## Cu3 Pd1 Y2 in Fmmm, #69
DFT-r2SCAN results
CIE 1976 lightness: 77
a*: 11
b* (CIELAB color): 5
C* (CIELAB color): 12

## Ca3 Hf2 P6 Zr1 in C2/m, #12
DFT-r2SCAN results
CIE 1976 lightness: 72
a*: -5
b* (CIELAB color): 17
C* (CIELAB color): 18

## Ba3 Pt2 Sr2 in C2/m, #12
DFT-r2SCAN results
CIE 1976 lightness: 76
a*: 0.00
b* (CIELAB color): 25
C* (CIELAB color): 25

## Al6 Ir1 Rh5 in Cmmm, #65
DFT-r2SCAN results
CIE 1976 lightness: 72
a*: 2
b* (CIELAB color): 3
C* (CIELAB color): 3

## CaLaPdGa in Amm2
DFT-r2SCAN results
CIE 1976 lightness: 79
a*: -4
b* (CIELAB color): 4
C* (CIELAB color): 5

## Al5 Ir4 Rh1 in P4/mmm, #123
DFT-r2SCAN results
CIE 1976 lightness: 72
a*: 1
b* (CIELAB color): 5
C* (CIELAB color): 5

## Al5 Ir6 Ti1 in Immm, #71
DFT-r2SCAN results
CIE 1976 lightness: 72
a*: 4
b* (CIELAB color): -1
C* (CIELAB color): 4

## Ta5Ru6Ge in Immm
DFT-r2SCAN results
CIE 1976 lightness: 79
a*: 0.00
b* (CIELAB color): 1
C* (CIELAB color): 1

## O6 Pt1 Sb1 Sr1 in P312, #149
DFT-r2SCAN results
CIE 1976 lightness: 38
a*: 0.00
b* (CIELAB color): -5
C* (CIELAB color): 5

## Ba2RhPt3Bi4 in P-4m2
r2SCAN+rVV10 results
CIE 1976 lightness: 72
a*: 3
b* (CIELAB color): 6
C* (CIELAB color): 7

## Ca1 Cu8 In3 in R3m, #160
DFT-r2SCAN results
CIE 1976 lightness: 85
a*: 0.00
b* (CIELAB color): 4
C* (CIELAB color): 4

## Ti6Sn2Si in P-62m
DFT-r2SCAN results
CIE 1976 lightness: 73
a*: 3
b* (CIELAB color): -6
C* (CIELAB color): 6

## ordered Mg0.25Zn0.75 in R-3m, #166
DFT-r2SCAN results
CIE 1976 lightness: 89
a*: 1
b* (CIELAB color): -3
C* (CIELAB color): 3

## La6PtAg5 in Cmmm
DFT-r2SCAN results
CIE 1976 lightness: 77
a*: -8
b* (CIELAB color): 5
C* (CIELAB color): 9

## Mg5AgAu6 in Immm
DFT-r2SCAN results
CIE 1976 lightness: 94
a*: -1
b* (CIELAB color): 0.00
C* (CIELAB color): 1

## Cu1 Fe1 Zn1 in I4mm, #107
DFT-r2SCAN results
CIE 1976 lightness: 77
a*: 9
b* (CIELAB color): 6
C* (CIELAB color): 11

## Co2 Dy1 Ge2 in I4/mmm, #139
DFT-r2SCAN results
CIE 1976 lightness: 71
a*: 2
b* (CIELAB color): 0.00
C* (CIELAB color): 2

## SrNi5Sb3 in Cmcm
DFT-r2SCAN results
CIE 1976 lightness: 78
a*: -2
b* (CIELAB color): 16
C* (CIELAB color): 16

## Ga1 La2 Ru2 in C2/c, #15
DFT-r2SCAN results
CIE 1976 lightness: 79
a*: 0.00
b* (CIELAB color): -1
C* (CIELAB color): 1

## Al3 La2 Rh1 in R-3m, #166
DFT-r2SCAN results
CIE 1976 lightness: 81
a*: -1
b* (CIELAB color): 3
C* (CIELAB color): 3

## Ni2 Pd1 Se4 in Fd-3m, #227
DFT-r2SCAN results
CIE 1976 lightness: 79
a*: 3
b* (CIELAB color): 6
C* (CIELAB color): 7

## Ga3 Mg2 Zn1 in Fmmm, #69
DFT-r2SCAN results
CIE 1976 lightness: 93
a*: -2
b* (CIELAB color): 1
C* (CIELAB color): 2

## Pd1 Pt1 Rh1 Sn1 in F-43m, #216
DFT-r2SCAN results
CIE 1976 lightness: 79
a*: -3
b* (CIELAB color): 6
C* (CIELAB color): 6

## Cu1 Ga2 Li4 Ni1 in P-4m2, #115
DFT-r2SCAN results
CIE 1976 lightness: 86
a*: 0.00
b* (CIELAB color): 3
C* (CIELAB color): 3